Bi2Pb4O (I4/mmm), cell parameters taken from Ca4Bi2O
functional: r2SCAN+rVV10
electronic DOS in a window of about ±0.2 eV centered on the Fermi energy: 0.199 states/eV per atom

ZnCuMg4 (I422)
functional: HSE12
theoretical bandgap energy: 0.00 eV

ZnHgCdTe3 (P3m1)
functional: PET-MAD-S 1.6 (machine-learned potential)
Hill shear modulus: 15.60 GPa
modulus of elasticity (Hill average): 41.53 GPa
single-crystal elastic constant C11: 64.15 GPa
single-crystal elastic constant C12: 29.15 GPa
single-crystal elastic constant C13: 27.23 GPa
single-crystal elastic constant C33: 74.42 GPa

TaNO (C2/m)
functional: r2SCAN-L
relative total energy (P21/c phase taken as zero): 44.45 meV/atom

Al3Ga3InSb7 (R3m)
functional: DFT-r2SCAN
remark: doubtful
κl,avg (300 K): 16.49 W/mK
κL perpendicular to c at 300 K: 19.32 W/mK
mean phonon thermal conductivity κph at 300 K, excluding phonon-isotope scattering: 16.78 W/mK

rhombohedral tungsten disulfide, uniaxial strain ∥ [1-100]: -1.2%
functional: DFT (LDA)
theoretical direct band gap: 1.923 eV
experimental value: unstrained WS2 (3R, R3m): smallest direct gap 2.06 eV (77 K, A exciton transition energy, exciton binding not added)

Cu2TaMg (Pmmm)
functional: DFT (LDA)
electronic DOS in a window of about ±0.2 eV centered on the Fermi energy: 0.594 states/eV per atom
average Fermi velocity: 5.646 10⁵ m/s

Ti4RhCu3 (P4mm)
functional: DFT (LDA)
electronic DOS in a window of about ±0.2 eV centered on the Fermi energy: 0.671 states/eV per atom

inverse Heusler NiFe2Si
functional: DFT-r2SCAN
remark: without LO-TO splitting
top zone-centre optical mode: 326 1/cm

In2Te (C2/m), (001) plane strained biaxially by -3%
functional: DFT-PBEsol
maximum first-shell bond length around indium: 3.536 Å

ordered Ga0.5Al0.5P (P-4m2), uniaxial strain ∥ [100]: -1.5%
functional: DFT-PBEsol
atomic volume: 20.1 A^3/atom

TiTaN2 (Pmn21)
functional: DFT-PBEsol
formation energy: -1.13 eV/atom

ordered MgTe0.25Se0.75 (P-43m)
functional: DFT-PBEsol
theoretical bandgap energy: 2.02 eV

calcium nitride bromide (Ca2NBr) (R3m)
functional: PET-OMat-S (machine-learned potential)
wavenumber of the lowest-lying optical phonon at the Brillouin zone centre (negative if imaginary): 79.32 1/cm
κl,avg (300 K): 4.087 W/mK
κL perpendicular to c at 300 K: 4.940 W/mK
κL along the c axis at 300 K: 2.380 W/mK
mean phonon thermal conductivity κph at 300 K, excluding phonon-isotope scattering: 4.130 W/mK

Ca2Ag3 (P-3m1)
functional: r2SCAN+SOC
formation energy: -0.13 eV/atom

Hf3S3Se2Te (R3)
functional: DFT (LDA)
atomic volume: 23.1 A^3/atom

V3Te2 (I4/mmm)
functional: rVV10
atomic volume: 20.0 A^3/atom

ordered GaTe0.5Se0.25S0.25 (R3m)
functional: HSE06+D3
atomic volume: 27.0 A^3/atom

Lu2PdAg (P4/mmm)
functional: BEEF-vdW
remark: without LO-TO splitting
top zone-centre optical mode: 116 1/cm

Cd2AuAgCs2Se4 (C2/m)
functional: DFT-HSE06
theoretical bandgap energy: 2.65 eV

Nb6VTi (P4/mmm)
functional: PET-MAD-S 1.6 (machine-learned potential)
K0: 124 GPa

BaFeSeO6 (P312), on the lattice of BaFeTeO6
functional: PBE0
remark: doubtful
maximum local spin moment: 2.137 μB

ordered SrSe0.8Te0.2 (Immm), uniaxial strain ∥ [001]: +3.6%
functional: DFT-r2SCAN
theoretical bandgap energy: 2.29 eV

Al2GaSb3 (I-4m2), at p = 1.5 GPa
functional: DFT-r2SCAN
dilatation ΔV/V: -2.536 %